Computed values

Calculations on tetragonal CdGa4In3Zn4 (I4mm) with HSE06 (remark: doubtful: it includes the strain energy of another functional's geometry) yield an energy of mixing from ZnInGa and ZnCdGa in the P4/nmm structure of 3.860 meV/atom.
Calculations on neutral selenium on the tellurium site (site 2 of 3) in triclinic Pb7SeTe6 (P-1) (28-site supercell, all Δμ = 0 relative to the elemental phases) with SevenNet-0 (machine-learned potential) yield a defect formation energy of -0.24 eV.